Computed values

| Crystal | Space group | System | Theory | Remark | Result |
|---|---|---|---|---|---|
| LuPd(110) grown on SrGa4O7(001) | - | - | r²SCAN+rVV10 | - | interface dipole (ID) -0.15 eV |
| SrIn2O4 | Pnma | Cl on O's site, site 4c at 0.48 0.25 0.28, in the growth that favours it most | r²SCAN with HSE06 band edges | further charges may be stable | formation energy ΔE_f with the Fermi level at the center of the bandgap 0.99 eV |